rhombohedral TiMgBi₂O₆ [R3] / HSE06 with spin-orbit coupling / calculated band-gap energy 3.66 eV
CdGeP₂ chalcopyrite / r2SCAN+rVV10 / calculated band-gap energy 1.31 eV [experiment: band gap = 1.8 eV (0 K)]